Calculated properties

## tetragonal GaCo₈ (space group #139), (001) slab, thickness t = 7.0 Å
PBEsol results
density of states within about 0.2 eV of the Fermi level: 1.125 states/eV per atom
spin polarisation near the Fermi level: -68.43 %
largest spin moment on one atom: 1.774 μB

## orthorhombic PbSrCu₂Lu₂Se₆ (space group #38)
HSE06 results
calculated band gap: 2.15 eV

## hexagonal cesium nickel bromide (space group #194), (112̄0) slab, thickness t = 11.1 Å
r²SCAN+rVV10 results
remark: doubtful: it includes the strain energy of another functional's geometry
surface energy: 0.25 J/m2

## monoclinic TaZr₃Se₇Te (space group #8), 2D form, 1 monolayer
rVV10 results
cleavage energy: 0.41 J/m2

## Ga2GeS (space group I-42d), (110) surface, 11.9 Å film
PBEsol+D3 results
ionization potential: 4.84 eV

## orthorhombic Pd₄SrSi (space group #51), barium dopant on a strontium site, 1 in every 4 substituted
r²SCAN+SOC results
density of states within about 0.4 eV of the Fermi level: 0.323 states/eV per atom

## scheelite europium orthovanadate, (001) slab, thickness t = 8.5 Å
PBEsol results
mean distance to the nearest neighbour: 1.817 Å
distance between the film's outermost nuclei: 7.430 Å
shortest distance between two atoms: 1.682 Å

## AlIn2N2Sb (space group Cm)
MACE-MPA-0 (machine-learned potential) results
remark: doubtful: it relaxed to a cell whose proportions differ from the given one's by over 8%
volume: 18.9 Å³/atom

## Co2Al (space group Cmmm), (100) surface, 8.0 Å film
r2SCAN results
remark: doubtful: it includes the strain energy of another functional's geometry
surface energy: 2.29 J/m2

## tetragonal Au₂Ca₂Ba (space group #139), (100) slab, thickness t = 9.6 Å
r2SCAN results
work function: 2.74 eV

## tetragonal yttrium dicarbide, (001) slab, thickness t = 6.1 Å
LDA results
density of states within about 0.2 eV of the Fermi level: 0.300 states/eV per atom

## cubic AgAuMg₂ (space group #225)
MS-PBEl results
density of states within about 0.2 eV of the Fermi level: 0.266 states/eV per atom
mean Fermi velocity: 12.84 10⁵ m/s

## Au3In4Bi3 (space group P3m1), (11-20) surface, 4.4 Å film
HSE12 results
remark: doubtful
electron affinity: 3.85 eV

## Ga₂La₂Mg, (100)-oriented film, thickness ≈ 8 Å, indices referred to the ordered cell, Al substituted for the outermost Ga
HSE06 results
work function: 2.99 eV

## monoclinic Mg₄HgCdS₄Se₂ (space group #6)
WC results
hole mass (harmonic mean over directions): 0.360 m_e
energy of mixing from HgMg2S2Se and CdMg2S2Se in the R3m structure: -0.029 meV/atom

## orthorhombic Ga₂InP₂Sb (space group #44), selenium dopant on a phosphorus site (next to 4 Ga), 1 in every 10 substituted
optPBE-vdW results
remark: doubtful: it includes the strain energy of another functional's geometry
substitution energy: 0.12 eV

## orthorhombic MoWTi₂Te₈ (space group #25), tantalum dopant on a molybdenum site, 1 in every 4 substituted
rVV10 results
density of states within about 0.4 eV of the Fermi level: 0.750 states/eV per atom

## tetragonal AgPdSc₂ (space group #123), neutral silver vacancy, 32-atom supercell, elemental reference states
PBEsol results
formation energy: 1.40 eV

## uraninite (uranium dioxide), nitrogen dopant on an oxygen site, 1 in every 16 substituted
PBEsol+U results
net spin moment of the cell: 15 μB
largest spin moment on one atom: 1.680 μB

## Ta2GaC MAX phase (space group P63/mmc), S substituting for C, 1 in 8
MACE-MPA-0 (machine-learned potential) results
substitution energy: 1.19 eV

## Rh₂BaGeP, (100)-oriented film, around 8 Å in thickness
HSE06 results
work function: 3.86 eV

## monoclinic In₂Y₄O (space group #11)
HSE06 results
density of states within about 0.4 eV of the Fermi level: 0.372 states/eV per atom

## silicon phosphide, 2D form
PBEsol results
ionization potential: 5.96 eV

## trigonal Mg₂SrH₆ (space group #162)
r2SCAN results
formation energy: -0.39 eV/atom

## monoclinic Co₄Rh₂Ir (space group #12), (100) slab, thickness t = 12.7 Å
PBEsol results
mean distance to the nearest neighbour: 2.483 Å
distance between the film's outermost nuclei: 11.90 Å
shortest distance between two atoms: 2.384 Å

## SrMg6Zn4 (space group P-6m2), neutral Mg vacancy (11-fold site), 33-atom cell
N12 results
density of states within about 0.4 eV of the Fermi level: 0.413 states/eV per atom

## Y3GaSi3 (space group Imm2), (100) surface, 9.7 Å film
WC results
density of states within about 0.2 eV of the Fermi level: 0.655 states/eV per atom

## ZrGe2O6 (space group C2/c)
r2SCAN results
lattice constant a: 10.24 Å
lattice constant b: 9.357 Å
lattice constant c: 5.659 Å

## triclinic Cd₅Pb₂Te₇ (space group #1), neutral tellurium vacancy (site 1 of 7), 28-atom supercell, elemental reference states
TM results
remark: doubtful: it includes the strain energy of another functional's geometry
formation energy: 2.05 eV

## orthorhombic Zn₈Pt₂Mn (space group #71), (010) slab, thickness t = 7.0 Å
HSE06 results
remark: not the ground state
density of states within about 0.2 eV of the Fermi level: 0.287 states/eV per atom
spin polarisation near the Fermi level: -7.06 %
largest spin moment on one atom: 4.355 μB

## Mg3Hf2 (space group R-3m)
r2SCAN results
density of states within about 0.4 eV of the Fermi level: 0.581 states/eV per atom

## tetragonal SnCu₃ (space group #139), (100) slab, thickness t = 7.7 Å
r²SCAN+SOC results
work function: 4.54 eV